Simulation summary

amorphous-phase InGaZnO4, O atom (neighbours Ga at 1.91 Å (which has 5 O), Zn at 2.01 Å (4 O), In at 2.18 Å (6 O); 2.69 Å from the defect) at an O vacancy with one H 2.7 Å away (charge 0; as H on metal; the missing O was bonded to 1 In, 1 Ga and 1 Zn; the metals nearest to the vacant site are In at 2.0 Å, Zn at 2.1 Å, Zn at 2.3 Å, Zn at 3.1 Å and In at 3.2 Å) / LAK on r²SCAN geometries (remark: a learned potential made the glass; the structure isn't a minimum in HSE06; it may ionize in a larger cell; this form is never the stable one in HSE06) / s contribution to the local spin moment in the PAW sphere: 0.010 electrons / atomic p spin population (PAW sphere): 0.045 electrons